Simulation summary

free-standing single-layer hexagonal BN, recoil ejection of B from the surface, cell 4.06 nm², 0 K, highest B in the slab (3 B-N bonds to the surface) recoiling with 21.0 eV at 25° from the outward normal, azimuth random and open, single trajectory by r2SCAN molecular dynamics => rise of the B (at 38.08 fs) 3.52 Å, rise of the B (at 50.62 fs) 4.05 Å